Computed values

We ran DFT (PBEsol) on Sc4CdSb4Se (R3m) and found that its volume is 33 Å³/atom.